DFT results

HSE06 hybrid DFT gives FO3SeY (P21/m) (under uniaxial strain of +1.5% in the [100] direction, other dimensions fixed) a calculated VBM–CBM gap of 5.57 eV.
PBEsol0 predicts that HgI6PdTl2 (C2/m) has a calculated VBM–CBM gap of 2.65 eV.